Task: estimate the rev-vdW-DF2 result for PbS [P6_3mc] (-1% biaxial strain in the (0001) plane).
Answer: energy relative to the unstrained cell 1.007 meV/atom and mean in-plane stress, positive in tension -0.527 GPa